DFT results

With DD-RSH-CAM, we obtain for N on Se's site in CuZnGaSe3 (Cm) (site 2a at 0.16 0 0.42) a transition level above valence band (0/-1) of 0.44 eV and a transition level below conduction band (0/-1) of 1.28 eV. With HSE06, we obtain for As vacancy in BeCdSn2As4 (I-4) a transition level above valence band (+1/0) of 0.08 eV, a transition level below conduction band (+1/0) of 0.76 eV, a transition level above valence band (0/-1) of 0.33 eV and a transition level below conduction band (0/-1) of 0.51 eV. Calculations on C on N's site in Al11O15N (P1) with r2SCAN with HSE06 band edges yield a transition level above valence band (+3/+2) of 0.14 eV. With DD-RSH-CAM, we obtain for a fluorine atom occupying an oxygen lattice site in Cu₃POSe₃ (Cm) a transition level above valence band (+1/-1) of 0.66 eV and a transition level below conduction band (+1/-1) of 1.06 eV. With r2SCAN+rVV10 with HSE06 band edges, we obtain for a barium vacancy in Ba₂SiSe₄ (P2₁/m) (2e site (0.3, 0.25, 0.58)) a transition level above valence band (-1/-2) of 1.06 eV and a transition level below conduction band (-1/-2) of 2.19 eV. Calculations on Be vacancy in Ag2BeGeSe4 (I-4) with HSE06 yield a transition level above valence band (-1/-2) of 0.61 eV and a transition level below conduction band (-1/-2) of 1.08 eV. Calculations on Pb on Te's site in rock-salt PbTe (Fm-3m) with HSE06 yield a transition level above valence band (-1/-2) of 0.53 eV and a transition level below conduction band (-1/-2) of 0.62 eV. With HSE06, we obtain for a boron atom occupying a silicon lattice site in ordered Ba₁.₅Ca₀.₅Si (Ibam) a transition level above valence band (+2/0) of 0.01 eV, a transition level below conduction band (+2/0) of 0.33 eV, a transition level above valence band (0/-1) of 0.33 eV and a transition level below conduction band (0/-1) of 0.01 eV. With HSE06, we obtain for a nitrogen atom occupying an arsenic lattice site in Hf₂RhIrAs₂ (Pm) (1b (0.12, 0.5, 0.88)) a transition level above valence band (0/-1) of 0.16 eV and a transition level below conduction band (0/-1) of 0.41 eV. Calculations on a complex of a strontium atom occupying a lanthanum lattice site and a silicon atom occupying an aluminum lattice site in rhombohedral LaAlO₃ with HSE06 yield a transition level above valence band (+1/0) of 0.13 eV and a transition level below conduction band (+1/0) of 5.33 eV. With HSE06, we obtain for a terbium atom occupying a silver lattice site in AgAl₃As₂Te₂ (P4̄m2) (remark: further charges may be stable; 4f levels left out) a transition level above valence band (+2/+1) of 0.98 eV and a transition level below conduction band (+2/+1) of 0.55 eV. Calculations on a carbon interstitial defect in melt-quenched amorphous GeO₂ (mean value for the sites sampled) with HSE06 (remark: this method failed its lab check; a learned potential made the glass; the carrier often lies away from the defect) yield a transition level above valence band (0/-1) of 5.02 eV and a transition level below conduction band (0/-1) of 0.20 eV. With r2SCAN with HSE06 band edges, we obtain for W on Y's site in YWN3 (P21/m) a transition level above valence band (+3/+2) of 1.43 eV, a transition level below conduction band (+3/+2) of 0.96 eV, a transition level above valence band (+2/+1) of 1.73 eV, a transition level below conduction band (+2/+1) of 0.66 eV, a transition level above valence band (+1/0) of 2.14 eV and a transition level below conduction band (+1/0) of 0.25 eV. Calculations on a nitrogen atom occupying an oxygen lattice site in Na₂BeB₂O₅ (C2/c) (4e site (0, 0.43, 0.25)) with r2SCAN with HSE06 band edges yield a transition level above valence band (0/-1) of 3.33 eV and a transition level below conduction band (0/-1) of 3.43 eV. With HSE06, we obtain for Ga on Zr's site next to Ga on Zr's site in monoclinic ZrO2 (P21/c) a transition level above valence band (0/-2) of 1.60 eV and a transition level below conduction band (0/-2) of 3.69 eV. Calculations on a fluorine interstitial defect in zinc-blende Ge₀.₅Si₀.₅ with r2SCAN with HSE06 band edges yield a transition level above valence band (+1/-1) of 0.34 eV. With HSE06, we obtain for a chlorine vacancy in Cd₂AsCl₂ (P2₁/c) (4e site (0.42, 0.2, 0.92)) a transition level above valence band (+1/-1) of 1.14 eV and a transition level below conduction band (+1/-1) of 0.77 eV. With r2SCAN+rVV10 with HSE06 band edges, we obtain for interstitial K in 2H-WS2 (P63/mmc) a transition level above valence band (+1/0) of 1.50 eV and a transition level below conduction band (+1/0) of 0.08 eV. Calculations on an oxygen atom occupying an arsenic lattice site in IrSbAs (P2₁/c) with HSE06 yield a transition level above valence band (+1/-1) of 0.51 eV and a transition level below conduction band (+1/-1) of 0.76 eV. Calculations on a hydrogen interstitial defect in Al₆Ge₅ (R3̄c) with HSE06 yield a transition level above valence band (+1/-1) of 0.54 eV and a transition level below conduction band (+1/-1) of 0.28 eV. Calculations on a cobalt atom occupying a magnesium lattice site in MgGeTeO₆ (P3̄1c) with r2SCAN with HSE06 band edges yield a transition level above valence band (+3/+2) of 0.02 eV and a transition level below conduction band (+3/+2) of 4.71 eV. Calculations on an aluminum vacancy in ordered Ga₀.₂Al₀.₈P (Imm2) (4d site at (0, 0.4, 0)) with HSE06 (remark: further charges may be stable) yield a transition level above valence band (+1/-2) of 1.32 eV, a transition level below conduction band (+1/-2) of 0.95 eV and a transition level below conduction band (-2/-3) of 0.53 eV. Calculations on V on Y's site in tetragonal YOF (P4/nmm) with r2SCAN with HSE06 band edges yield a transition level above valence band (+2/+1) of 1.36 eV, a transition level below conduction band (+2/+1) of 5.27 eV, a transition level above valence band (+1/0) of 2.91 eV, a transition level below conduction band (+1/0) of 3.73 eV, a transition level above valence band (0/-1) of 4.19 eV and a transition level below conduction band (0/-1) of 2.45 eV. Calculations on a nitrogen atom occupying a tellurium lattice site in CaYCuTeSe₂ (Cmcm) with DD-RSH-CAM yield a transition level above valence band (0/-1) of 0.32 eV and a transition level below conduction band (0/-1) of 1.42 eV. With r2SCAN with HSE06 band edges, we obtain for an antimony vacancy in double perovskite Ba₂YSbO₆ (Fm3̄m) a transition level above valence band (+3/+2) of 1.28 eV and a transition level below conduction band (+3/+2) of 4.44 eV. Calculations on O vacancy in GaNbO4 (C2/m) (site 4i at 0.14 0 0.02) with DD-RSH-CAM yield a transition level above valence band (-1/-2) of 5.61 eV and a transition level below conduction band (-1/-2) of 0.89 eV. Calculations on a niobium vacancy in ordered LiTa₀.₂₅Nb₀.₇₅O₃ (R3) (site at 0 0 0.86, multiplicity 3, Wyckoff letter a) with r2SCAN with HSE06 band edges yield a transition level above valence band (+3/+2) of 0.06 eV. Calculations on interstitial Al in GaAl3P4 (P-43m) with HSE06 yield a transition level above valence band (+3/+1) of 0.90 eV and a transition level below conduction band (+3/+1) of 1.41 eV. With r2SCAN with HSE06 band edges, we obtain for Cl on F's site in MgF2 (Pbcn) a transition level above valence band (+2/+1) of 0.66 eV. Calculations on a native nitrogen interstitial in Y₂ScN₃ (P3̄m1) with r2SCAN with HSE06 band edges yield a transition level above valence band (+2/+1) of 0.44 eV. Calculations on W on Nb's site in Mg4Nb2O9 (P-3c1) with r2SCAN with HSE06 band edges yield a transition level above valence band (+1/0) of 4.30 eV, a transition level below conduction band (+1/0) of 0.97 eV, a transition level above valence band (0/-1) of 4.64 eV and a transition level below conduction band (0/-1) of 0.63 eV. Calculations on an oxygen divacancy in theta-Al₂O₃ with r2SCAN (remark: at or just beyond a band edge in HSE06) yield a transition level above valence band (-1/-2) of 6.03 eV.